DFT results

compound  case  functional  remark  Gibbs energy of the third intermediate relative to the separated reactants (adduct, 25 °C) [kJ/mol]  Gibbs energy of the fourth intermediate relative to the separated reactants (adduct, 25 °C) [kJ/mol]  Gibbs energy of the fifth transition state relative to the separated reactants (Si-N breaks, 25 °C) [kJ/mol]  Gibbs energy of the product complex relative to the separated reactants (25 °C) [kJ/mol]
cleavage of the Si-N bond in Si(NH2)2F-NHSiH3 (a Si3N4 model cluster) by aqueous F⁻  extra explicit waters: 4, etchant: 1 M, mechanism: associative  LC-ωPBE-D3(BJ)/SMD//B3LYP-D4  this method missed its lab check  26.9  42.4  60.1  -14.3